r²SCAN+rVV10 predicts that Zn2Pt2Ba3As4 [#164] has a 4s orbital population per As atom (occupied states) of 1.8, a centre of gravity of the occupied As 4s states with respect to the Fermi energy of -10.65 eV, a 4p orbital population per As atom (occupied states) of 4.5 and a centre of gravity of the occupied As 4p states with respect to the Fermi energy of -2.56 eV.
r²SCAN+rVV10 gives ZrTl2Cl5F [#107] a 6s orbital population per Tl atom (occupied states) of 2.0, a normalized first moment of the occupied Tl 6s projected density of states about the VBM of -2.70 eV, a 6p orbital population per Tl atom (occupied states) of 0.5, a normalized first moment of the occupied Tl 6p projected density of states about the VBM of -2.09 eV, a 4d orbital population per Zr atom (occupied states) of 1.9 and a normalized first moment of the occupied Zr 4d projected density of states about the VBM of -2.90 eV.
r²SCAN gives PtPdMo3N [#198] a 4d orbital population per Mo atom (occupied states) of 5.0, a centre of gravity of the occupied Mo 4d states with respect to the Fermi energy of -3.01 eV, a 4d orbital population per Pd atom (occupied states) of 9.1, a centre of gravity of the occupied Pd 4d states with respect to the Fermi energy of -3.90 eV, a 5d orbital population per Pt atom (occupied states) of 8.8 and a centre of gravity of the occupied Pt 5d states with respect to the Fermi energy of -4.09 eV.
r²SCAN gives RbH2PO3Se [#8] a 2p orbital population per O atom (occupied states) of 5.0, a normalized first moment of the occupied O 2p projected density of states about the VBM of -4.56 eV, a 4p orbital population per Se atom (occupied states) of 4.7 and a normalized first moment of the occupied Se 4p projected density of states about the VBM of -0.81 eV.
r²SCAN gives UTlLiS3 [#63] a 3p orbital population per S atom (occupied states) of 4.6 and a normalized first moment of the occupied S 3p projected density of states about the VBM of -2.74 eV.
r²SCAN gives Pd3ScCa2 [#123] a 3d orbital population per Sc atom (occupied states) of 1.7, a centre of gravity of the occupied Sc 3d states with respect to the Fermi energy of -2.47 eV, a 4d orbital population per Pd atom (occupied states) of 9.5 and a centre of gravity of the occupied Pd 4d states with respect to the Fermi energy of -3.12 eV.
r²SCAN gives Ga2RhBa [#59] a 4p orbital population per Ga atom (occupied states) of 2.3 and a centre of gravity of the occupied Ga 4p states with respect to the Fermi energy of -2.88 eV.
r²SCAN gives Al3Cu3ZrSc2 [#38] a 3d orbital population per Sc atom (occupied states) of 1.8, a centre of gravity of the occupied Sc 3d states with respect to the Fermi energy of -1.85 eV, a 4d orbital population per Zr atom (occupied states) of 3.2, a centre of gravity of the occupied Zr 4d states with respect to the Fermi energy of -1.97 eV, a 3d orbital population per Cu atom (occupied states) of 9.7 and a centre of gravity of the occupied Cu 3d states with respect to the Fermi energy of -3.67 eV.
r²SCAN+U predicts that Mn3(AsO4)(OH)4 [Pnma] has a 3d orbital population per Mn atom (occupied states) of 5.1, a normalized first moment of the occupied Mn 3d projected density of states about the VBM of -2.84 eV, a 1s orbital population per H atom (occupied states) of 0.3, a normalized first moment of the occupied H 1s projected density of states about the VBM of -7.29 eV, a 4s orbital population per As atom (occupied states) of 0.5 and a normalized first moment of the occupied As 4s projected density of states about the VBM of -9.87 eV.
r²SCAN+rVV10 gives C11H8N2S [#4] a 2p orbital population per C atom (occupied states) of 2.8, a normalized first moment of the occupied C 2p projected density of states about the VBM of -4.99 eV, a 1s orbital population per H atom (occupied states) of 0.7, a normalized first moment of the occupied H 1s projected density of states about the VBM of -6.33 eV, a 2p orbital population per N atom (occupied states) of 3.2 and a normalized first moment of the occupied N 2p projected density of states about the VBM of -5.23 eV.
r²SCAN+rVV10 gives PbZnO2 [Pmn21] a 6s orbital population per Pb atom (occupied states) of 1.7, a normalized first moment of the occupied Pb 6s projected density of states about the VBM of -5.87 eV, a 6p orbital population per Pb atom (occupied states) of 1.2, a normalized first moment of the occupied Pb 6p projected density of states about the VBM of -2.63 eV, a 3d orbital population per Zn atom (occupied states) of 9.9 and a normalized first moment of the occupied Zn 3d projected density of states about the VBM of -4.73 eV.
r²SCAN predicts that Ca4CuAl3 [Pmm2] has a 3d orbital population per Cu atom (occupied states) of 9.8, a centre of gravity of the occupied Cu 3d states with respect to the Fermi energy of -3.07 eV, a 3p orbital population per Al atom (occupied states) of 3.0 and a centre of gravity of the occupied Al 3p states with respect to the Fermi energy of -1.64 eV.
r²SCAN+rVV10 gives InPTe4 [#112] a 5s orbital population per In atom (occupied states) of 1.1, a normalized first moment of the occupied In 5s projected density of states about the VBM of -5.71 eV, a 5p orbital population per In atom (occupied states) of 1.8, a normalized first moment of the occupied In 5p projected density of states about the VBM of -4.70 eV, a 3p orbital population per P atom (occupied states) of 3.3 and a normalized first moment of the occupied P 3p projected density of states about the VBM of -4.84 eV.
r²SCAN+rVV10 gives UPaCs2S6 [#225] a 5f orbital population per U atom (occupied states) of 2.8, a normalized first moment of the occupied U 5f projected density of states about the VBM of -1.03 eV, a 3p orbital population per S atom (occupied states) of 4.5 and a normalized first moment of the occupied S 3p projected density of states about the VBM of -1.91 eV.
r²SCAN+rVV10 predicts that C6H15SSb [#159] has a 2p orbital population per C atom (occupied states) of 3.4, a 5s orbital population per Sb atom (occupied states) of 1.3, a normalized first moment of the occupied Sb 5s projected density of states about the VBM of -9.56 eV, a 5p orbital population per Sb atom (occupied states) of 2.4, a 1s orbital population per H atom (occupied states) of 0.7 and a normalized first moment of the occupied H 1s projected density of states about the VBM of -5.49 eV.
r²SCAN+rVV10 predicts that C9H6N2S [#2] has a 2p orbital population per C atom (occupied states) of 2.7, a normalized first moment of the occupied C 2p projected density of states about the VBM of -5.04 eV, a 1s orbital population per H atom (occupied states) of 0.7, a normalized first moment of the occupied H 1s projected density of states about the VBM of -5.58 eV, a 2p orbital population per N atom (occupied states) of 3.5 and a normalized first moment of the occupied N 2p projected density of states about the VBM of -3.57 eV.